DFT results

Th5Cu6 in No. 65 by DFT (r2SCAN) -> ω_p,mid/ω_p,max (principal values) 0.86, flat-surface solar absorptance 30 %, visible light transmittance of a film 10 nm thick 20.9 %, plasmonic FOM (−Re ε/Im ε) at 555 nm 0.80, reflectance at 555 nm 70 %, 555 nm reflectivity contrast between light polarizations 2 points
ThFe2Si2 in I4/mmm by r²SCAN+rVV10 -> ω_p,mid/ω_p,max (principal values) 1, flat-surface solar absorptance 49 %, visible light transmittance of a film 10 nm thick 35 %, plasmonic FOM (−Re ε/Im ε) at 633 nm 0.00, reflectance at 633 nm 45 %, 633 nm reflectivity contrast between light polarizations 11 points
Pt7InSb2 in No. 139 by r²SCAN+rVV10 -> ω_p,mid/ω_p,max (principal values) 0.85, flat-surface solar absorptance 36 %, visible light transmittance of a film 10 nm thick 21 %, plasmonic FOM (−Re ε/Im ε) at 633 nm 0.36, reflectance at 633 nm 66 %, 633 nm reflectivity contrast between light polarizations 11 points
Y2Zr3Si4 in No. 92 by DFT (r2SCAN) -> ω_p,mid/ω_p,max (principal values) 1, flat-surface solar absorptance 50 %, visible light transmittance of a film 10 nm thick 29 %, plasmonic FOM (−Re ε/Im ε) at 633 nm 0.00, reflectance at 633 nm 46 %, 633 nm reflectivity contrast between light polarizations 1 points